Calculated properties

tetragonal Ta8Al7 [#136]
functional: DFT-r2SCAN
ε_1 at 633 nm: 0.46
imaginary part of the dielectric function at 633 nm: 25

trigonal PdPt2Be3 [#164]
functional: DFT-r2SCAN
ε_1 at 633 nm: -5.0
imaginary part of the dielectric function at 633 nm: 13

Y2Ga2Ge [C2/m]
functional: DFT-r2SCAN
ε_1 at 633 nm: 5.4
imaginary part of the dielectric function at 633 nm: 18

Nb2Fe3Ru [P63/mmc]
functional: DFT-r2SCAN
ε_1 at 633 nm: -2.6
imaginary part of the dielectric function at 633 nm: 32

tetragonal CaLa2Au3 [#123]
functional: DFT-r2SCAN
ε_1 at 633 nm: -8.4
imaginary part of the dielectric function at 633 nm: 13

orthorhombic Ta3Ru4Zn [#47]
functional: DFT-r2SCAN
ε_1 at 633 nm: 16
imaginary part of the dielectric function at 633 nm: 28

monoclinic Pd2Au3In2 [#12]
functional: DFT-r2SCAN
ε_1 at 633 nm: -10
imaginary part of the dielectric function at 633 nm: 11

Mn2Au [I4/mmm]
functional: DFT-r2SCAN
ε_1 at 633 nm: 8.7
imaginary part of the dielectric function at 633 nm: 19

tetragonal Sr2Pd7ZnP3 [#119]
functional: DFT-r2SCAN
ε_1 at 633 nm: 0.93
imaginary part of the dielectric function at 633 nm: 15

orthorhombic CaGa4Al2 [#63]
functional: DFT-r2SCAN
ε_1 at 633 nm: 7.8
imaginary part of the dielectric function at 633 nm: 40

Sr2PdBi2 [C2/m]
functional: r2SCAN+rVV10
ε_1 at 633 nm: 5.9
imaginary part of the dielectric function at 633 nm: 9.5

orthorhombic Y3RhIr2Zn2In [#38]
functional: DFT-r2SCAN
ε_1 at 633 nm: -3.2
imaginary part of the dielectric function at 633 nm: 19

Mg6GaSn [P4/mmm]
functional: DFT-r2SCAN
ε_1 at 633 nm: -27
imaginary part of the dielectric function at 633 nm: 36

orthorhombic BaRuN3 [#63]
functional: DFT-r2SCAN
ε_1 at 633 nm: -2.7
imaginary part of the dielectric function at 633 nm: 14

tetragonal TiIrPdGa [#119]
functional: DFT-r2SCAN
ε_1 at 633 nm: 13
imaginary part of the dielectric function at 633 nm: 22

Ti2MoCu [P4/mmm]
functional: DFT-r2SCAN
ε_1 at 633 nm: 5.6
imaginary part of the dielectric function at 633 nm: 27

tetragonal CaMg8Ag4 [#139]
functional: DFT-r2SCAN
ε_1 at 633 nm: -16
imaginary part of the dielectric function at 633 nm: 8.6

Mg2Pt4ZnSi3 [P-4m2]
functional: DFT-r2SCAN
ε_1 at 633 nm: -8.5
imaginary part of the dielectric function at 633 nm: 18

orthorhombic MgPd5Au2 [#55]
functional: DFT-r2SCAN
ε_1 at 633 nm: -8.1
imaginary part of the dielectric function at 633 nm: 18

tetragonal SrPt2GaSi [#129]
functional: DFT-r2SCAN
ε_1 at 633 nm: -9.3
imaginary part of the dielectric function at 633 nm: 11

tetragonal HfTi3Fe4 [#123]
functional: DFT-r2SCAN
ε_1 at 633 nm: 22
imaginary part of the dielectric function at 633 nm: 35

tetragonal Sr2Y2Si2O [#139]
functional: DFT-r2SCAN
ε_1 at 633 nm: 5.0
imaginary part of the dielectric function at 633 nm: 10

tetragonal NpRh2Ge2 [#139]
functional: DFT-r2SCAN
ε_1 at 633 nm: 1.6
imaginary part of the dielectric function at 633 nm: 16

orthorhombic LaRh2Ge [#63]
functional: DFT-r2SCAN
ε_1 at 633 nm: 3.9
imaginary part of the dielectric function at 633 nm: 21